Within r2SCAN+DMFT at 600 K with a fixed double counting, paramagnetic, with an assumed rate for phonons, Heusler FeCo2Ge is found to have a dc resistivity ρ at T = 600 K (DMFT) of 162 micro-ohm cm and a DMFT Seebeck coefficient at 600 K of -41 μV/K.